Calculated properties

With RPBE, we obtain for Ti2Ga (P63/mmc) a spin moment of Ti of 0.00 μB.

Calculations on Mn5Si3-type Ti5Si3 with r2SCANh yield a spin moment of Ti of 0.00 μB.

Calculations on B2 TiFe with revTPSS yield a spin moment of Ti of 0.00 μB and a spin moment of Fe of 0.00 μB.

Calculations on Br1 O1 Ti1 (Pmmn, #59) with revTPSS (remark: it relaxed far from the starting structure) yield a spin moment of Ti of 0.00 μB.

With r²SCAN, we obtain for CdI2-type TiCl2 a spin moment of Ti of 1.44 μB.

With LAK, we obtain for spinel LiTi2O4 (Fd-3m) a spin moment of Ti of 0.24 μB.

With r2SCAN+rVV10, we obtain for Co1 Sn1 Ti1 (F-43m, #216) a spin moment of Ti of 0.00 μB and a spin moment of Co of 0.98 μB.

Calculations on Na2Ti2As2O (I4/mmm) with vdW-DF3-opt2 yield a spin moment of Ti of 0.06 μB.

Calculations on B2 TiCo (Pm-3m, #221) with OFR2 yield a spin moment of Ti of 0.09 μB and a spin moment of Co of 1.12 μB.

Calculations on B19 TiPt (Pmma) with RPBE yield a spin moment of Ti of 0.00 μB.

With r2SCAN0, we obtain for γ-TiAl a spin moment of Ti of 1.21 μB.

With optB86b-vdW, we obtain for half-Heusler TiCoSb (F-43m, #216) a spin moment of Ti of 0.00 μB and a spin moment of Co of 0.00 μB.

Calculations on Br2 Ti1 (P-3m1, #164) with PBE+D3 yield a spin moment of Ti of 1.26 μB.

Calculations on beta-Ti3Au (Pm-3n, #223) with AM05 yield a spin moment of Ti of 0.00 μB.